DFT results

[r²SCAN+SOC] RhPt2Al3 (space group P4/mmm), (110) slab, 4.1 Å thick layer: work function φ = 5.0 eV
[DFT (r2SCAN)] YbPd2Si2 (space group I4/mmm), neutral Yb vacancy, 25-atom cell: mean outward relaxation of the nearest neighbours around the defect = -0.004 Å, largest host-atom relaxation distance = 0.018 Å
[DFT (PBEsol)] Sc5Fe (space group C2/m), (100) surface, 10.2 Å film: γ_surf = 1.1 J m-2
[DFT (r2SCAN)] Nb2VFe (space group P4/mmm): density of states within about 0.4 eV of the Fermi energy = 0.841 states/eV per atom
[HISS] RbKC2 (space group Pnma), (010) slab, 5.7 Å thick layer (remark: doubtful: it includes the strain energy of another functional's geometry): γ_surf = 0.3 J m-2
[DFT (PBEsol)] La2WN4 (space group Fddd), (001) slab, 9.8 Å thick layer: γ_surf = 1.0 J m-2
[DFT (r2SCAN)] MgPb2SnSe4 (space group C2/m), (010) surface, 8.3 Å film: computed minimum direct band gap = 1.564 eV
[hybrid DFT (HSE06)] BaPd5Ga2 (space group Immm), Pd-site Cd (9-fold site), site fraction 1/20: density of states within about 0.4 eV of the Fermi energy = 0.294 states/eV per atom
[SevenNet-0 (machine-learned potential)] Ba2LuTaO6 (space group Fm-3m), La substituting for Ba, 1 in 8: ΔE_sub = -0.2 eV
[DFT (PBEsol)] Ca2Au2AsSb (space group P3m1), (11-20) surface, 6.8 Å film: γ_surf = 0.7 J m-2
[PET-OMAD-S (machine-learned potential)] TiTa3Nb2C3 (space group P3m1), neutral Ta vacancy (site 1 of 3), 36-atom cell, from the pure elements: ΔEf = 5.3 eV
[hybrid DFT (HSE06)] O3-NaTiS2 (space group R-3m), neutral Na interstitial, 28-atom cell, from the pure elements (remark: doubtful: it includes the strain energy of another functional's geometry): ΔEf = 1.6 eV
[DFT (PBEsol)] Ru3Ir (space group P6_3/mmc): density of states within about 0.4 eV of the Fermi energy = 0.824 states/eV per atom
[DFT (r2SCAN)] Ta2GaC MAX phase (space group P63/mmc), Ir substituting for Ta, 1 in 16 (remark: doubtful: it includes the strain energy of another functional's geometry): ΔE_sub = 2.2 eV
[HSE06+D3(BJ)] PtTa2S6 (space group C2/m), isolated sheet, layer number N = 1: density of states within about 0.2 eV of the Fermi energy = 0.071 states/eV per atom
[DFT (r2SCAN)] TlCdSbBr6 (space group P312), neutral H at an interstitial site, simulation box of 27 atoms: computed widest gap in the density of states around EF = 1.341 eV, computed energy gap between occupied and unoccupied states = 1.341 eV